{"compound": "orthorhombic perovskite LaTmO3", "method": "a search for hops corrected in HSE06 (with a learned potential, which alone relaxed some or all structures)", "HSE06-calculated migration energy Em of Cu_i along the easiest route [eV]": 0.317}
{"compound": "Zn2FeV3O11", "space_group": "P-1, #2", "method": "HSE06 (on a learned potential's structures, which DFT didn't relax again where its forces were small, with any size correction from that potential's own relaxations, and in HSE06's lattice)", "HSE06-calculated migration energy Em of Cu_i along the easiest route [eV]": 0.251}
{"compound": "rhodochrosite (manganese carbonate)", "method": "HSE06 (on a learned potential's structures, which DFT didn't relax again where its forces were small, with any size correction from that potential's own relaxations, and in HSE06's lattice)", "remark": "here with no correction for the supercell's size", "HSE06-calculated migration energy Em of Cu_i along the easiest route [eV]": 0.688}
{"compound": "aluminum vanadate", "space_group": "P-1, #2", "method": "a search for hops corrected in HSE06 (with a learned potential, which alone relaxed some or all structures)", "HSE06-calculated migration energy Em of Cu_i along the easiest route [eV]": 1.413}
{"compound": "Ruddlesden–Popper Sr3Ti2O7", "space_group": "I4/mmm, #139", "method": "HSE06 (on a learned potential's structures, which DFT didn't relax again where its forces were small, with any size correction from that potential's own relaxations, and in HSE06's lattice)", "HSE06-calculated migration energy Em of Cu_i along the easiest route [eV]": 0.202}
{"compound": "Al2HfO5", "space_group": "Cmcm", "method": "a search for hops corrected in HSE06 (with a learned potential, which alone relaxed some or all structures)", "remark": "here with no correction for the supercell's size", "HSE06-calculated migration energy Em of Cu_i along the easiest route [eV]": 0.79}
{"compound": "ZnBeO2", "space_group": "Pna21, #33", "system": "ion: Cu, by: interstitial, directions: 1", "method": "a search for hops corrected in HSE06 (with a learned potential, which alone relaxed some or all structures)", "HSE06-calculated migration energy Em of Cu_i along the easiest route [eV]": 0.371}
{"compound": "orthorhombic lanthanum tantalate", "method": "HSE06 (on a learned potential's structures, which DFT didn't relax again where its forces were small, with any size correction from that potential's own relaxations, and in HSE06's lattice)", "HSE06-calculated migration energy Em of Cu_i along the easiest route [eV]": 0.289}
{"compound": "HgZn3O4", "space_group": "Pmn21, #31", "method": "a search for hops corrected in HSE06 (with a learned potential, which alone relaxed some or all structures)", "HSE06-calculated migration energy Em of Cu_i along the easiest route [eV]": 0.871}
{"compound": "Th2TiO6", "space_group": "P212121, #19", "method": "a search for hops corrected in HSE06 (with a learned potential, which alone relaxed some or all structures)", "HSE06-calculated migration energy Em of Cu_i along the easiest route [eV]": 1.575}
{"compound": "CaHgO2", "space_group": "R-3m", "system": "ion: Cu, by: interstitial, directions: 1", "method": "HSE06 (on a learned potential's structures, which DFT didn't relax again where its forces were small, with any size correction from that potential's own relaxations, and in HSEsol's lattice)", "HSE06-calculated migration energy Em of Cu_i along the easiest route [eV]": 0.935}
{"compound": "Mg5VO6", "space_group": "C2/m, #12", "system": "ion: Cu, by: interstitial, directions: 1", "method": "HSE06 (on a learned potential's structures, which DFT didn't relax again where its forces were small, with any size correction from that potential's own relaxations, and in HSE06's lattice)", "HSE06-calculated migration energy Em of Cu_i along the easiest route [eV]": 0.245}